At the sX-LDA level, a (001)-oriented cubic PdAsS surface (space group P2₁3) (8.9 Å slab) shows a calculated VBM–CBM gap of 0.00 eV.
According to DFT (PBEsol), S substituting for P in W3P (space group C2) (1 in 8) has a substitution energy of 1.28 eV.
At the DFT (PBEsol) level, a slab cut parallel to the (100) plane of La₃Ir (≈11 Å thick, La → Y substitution at the outermost La sites) shows a WF of 3.11 eV.
According to rVV10, monoclinic HfZrTi₂S₄Se₄ (space group C2/m) has a bulk modulus B0 of 38 GPa.
At the HSEsol level, monoclinic IrAg₂Zn₅ (space group C2/m) shows a N(E) within ~0.4 eV of EF of 0.234 states/eV per atom.
According to B3LYP, In substituting for Sr in Sr3ScRhO6 (space group R-3c) (1 in 12) has a calculated largest eigenvalue gap in the neighborhood of the Fermi level of 1.723 eV, a calculated occupied-unoccupied gap of 1.339 eV, a M_tot per cell of 1 μB and a maximum spin magnetic moment on a single atom of 0.232 μB.
At the HSEsol level, a (010)-oriented orthorhombic SrHN surface (space group Pnma) (9.7 Å slab) shows a calculated VBM–CBM gap of 1.89 eV.
According to DFT (PBEsol), a slab cut parallel to the (100) plane of CaRuSn (approximately 9 Å thick, indexed in the unit cell of the ordered structure) has a WF of 3.67 eV.